First-principles data

Task: estimate the r2SCAN result for Y2MoN3 (Pmc21).
Answer: formation energy -1.46 eV/atom

Q: What does r²SCAN+rVV10 give for HgZnS2 (I-42d)?
A: The formation energy is -0.58 eV/atom.

Task: estimate the r2SCAN result for Fe3Rh4Sn (Im-3m).
Answer: formation energy -0.25 eV/atom

Q: What does r2SCAN give for HfZn5 (F-43m) (no spin)?
A: The formation energy is 0.02 eV/atom.